Computed values

Compound, Space group, System, experiment, Functional, Remark, Result
Bi2In2OS5, #1, "(010) biaxial strain, ε = -0.75%", -, r²SCAN, -, lowest zone-center optical phonon frequency (negative if imaginary) 43.26 1/cm; ⟨ε∞⟩ 8.909; n∞ (orientational average) 2.985
AuNSr6, #12, -, -, PBEsol, -, lowest zone-center optical phonon frequency (negative if imaginary) 50.46 1/cm
AgF, P63/mmc, -1.2% biaxial strain in the (0001) plane, -, PET-OMat-S (machine-learned potential), -, lowest zone-center optical phonon frequency (negative if imaginary) 48.23 1/cm
ordered Ge0.25Si0.75, #122, -, -, r²SCAN, -, lowest zone-center optical phonon frequency (negative if imaginary) 123.2 1/cm
AlCu8, #139, -, -, PBEsol, -, lowest zone-center optical phonon frequency (negative if imaginary) 145.2 1/cm
AlBaMg, #139, -2% axial strain in the [110] direction, -, PET-OMAD-S (machine-learned potential), -, lowest zone-center optical phonon frequency (negative if imaginary) 63.03 1/cm
hexagonal La2O3, P-3m1, +1.5% uniaxial strain along [1-100], "unstrained La2O3 (P-3m1): electronic permittivity 4 (refractive index squared), refractive index 1.89 (at 2000 nm)", r²SCAN, -, lowest zone-center optical phonon frequency (negative if imaginary) 101.5 1/cm; ⟨ε∞⟩ 4.452; n∞ (orientational average) 2.110
AlMoTi3W, #139, -, -, EAM (force field), doubtful: it relaxed to a cell whose proportions differ from the given one's by over 8%, lowest zone-center optical phonon frequency (negative if imaginary) 95.88 1/cm
ScGa4AlP6, P3m1, -, -, r²SCAN, -, lowest zone-center optical phonon frequency (negative if imaginary) 29.12 1/cm; ⟨ε∞⟩ 9.028; n∞ (orientational average) 3.005; double refraction (ne − no) 0.007
Au3BaSi, #160, -, -, PET-MAD-S 1.6 (machine-learned potential), -, lowest zone-center optical phonon frequency (negative if imaginary) 25.48 1/cm
AlGa4P3Sb2, #160, -, -, PBEsol, -, lowest zone-center optical phonon frequency (negative if imaginary) 36.05 1/cm
NTi6, #65, -, -, PBEsol, -, lowest zone-center optical phonon frequency (negative if imaginary) 101.1 1/cm; electron-phonon coupling parameter 0.387; electron MFP at 300 K 3.011 nm
NiAs-type PtSn, P63/mmc, -0.75% biaxial strain in the (0001) plane, -, PBEsol, -, lowest zone-center optical phonon frequency (negative if imaginary) 81.12 1/cm
LaNaSr2Te4, #10, -, -, HSE06, -, lowest zone-center optical phonon frequency (negative if imaginary) 47.12 1/cm
CdMgS3Zn, #8, -, -, r²SCAN, -, lowest zone-center optical phonon frequency (negative if imaginary) 66.21 1/cm; ⟨ε∞⟩ 4.814; n∞ (orientational average) 2.194
ordered In1.5Al0.5O3, #146, -, -, PBEsol, -, lowest zone-center optical phonon frequency (negative if imaginary) 132.2 1/cm
Li2Na2O4Sn, #12, -, -, r²SCAN, -, lowest zone-center optical phonon frequency (negative if imaginary) 156.9 1/cm; ⟨ε∞⟩ 2.953; n∞ (orientational average) 1.718
BeHSbSr, #156, +1.5% axial strain in the [0001] direction, -, SOGGA11, -, lowest zone-center optical phonon frequency (negative if imaginary) 109.1 1/cm
BLaRu2Si2, #123, -, -, HSE06, -, lowest zone-center optical phonon frequency (negative if imaginary) 121.6 1/cm
AgCl6Ta, #148, -, -, BEEF-vdW, -, lowest zone-center optical phonon frequency (negative if imaginary) 31.03 1/cm
AlGa6La, #123, -, -, PET-MAD-S 1.6 (machine-learned potential), -, lowest zone-center optical phonon frequency (negative if imaginary) 10.61 1/cm
Cd2SSeSn2Te2, #6, same cell size and shape as Sn2Ge2STe2Se, -, r2SCAN+rVV10, -, lowest zone-center optical phonon frequency (negative if imaginary) 22.53 1/cm
SSeSn4Te2, #166, external pressure of 1.5 GPa, -, LDA, -, lowest zone-center optical phonon frequency (negative if imaginary) 13.64 1/cm
B3AlP3As, Amm2, at 1.5 GPa, -, HSE06, -, lowest zone-center optical phonon frequency (negative if imaginary) 73.11 1/cm
FeGePtRh, #216, -, -, PBEsol, -, lowest zone-center optical phonon frequency (negative if imaginary) -28.58 1/cm
BrCl3PdTl2, #38, -1.6% axial strain in the [001] direction, -, PBEsol, -, lowest zone-center optical phonon frequency (negative if imaginary) 33.80 1/cm; ⟨ε∞⟩ 4.326; n∞ (orientational average) 2.080
BiCuS4Ti, #74, same cell size and shape as CuBiHfS4, -, r²SCAN, -, lowest zone-center optical phonon frequency (negative if imaginary) -80.09 1/cm
CGeTa2, #160, -, -, HSE06, -, lowest zone-center optical phonon frequency (negative if imaginary) 156.0 1/cm
Al2Cu3Ir, #65, -, -, r²SCAN, -, lowest zone-center optical phonon frequency (negative if imaginary) 125.2 1/cm
CoMo, #123, "(001) biaxial strain, ε = -2%", -, PET-OMat-S (machine-learned potential), -, lowest zone-center optical phonon frequency (negative if imaginary) 182.0 1/cm
AuInYZn, #216, -, -, PBEsol, -, lowest zone-center optical phonon frequency (negative if imaginary) 94.26 1/cm; electron-phonon coupling parameter 0.413; electron MFP at 300 K 9.310 nm
As2O3 (arsenic trioxide), #159, external pressure of 2.5 GPa, "As2O3 (claudetite, P21/c) at ambient pressure: size of the birefringence 0.14 (greatest minus least index); As2O3 (isotropic, octahedral form, Fd-3m) at ambient pressure: refractive index 1.755 (at 589 nm, made by sublimation)", PBEsol, -, lowest zone-center optical phonon frequency (negative if imaginary) 70.58 1/cm; ⟨ε∞⟩ 5.271; n∞ (orientational average) 2.296; double refraction (ne − no) 0.265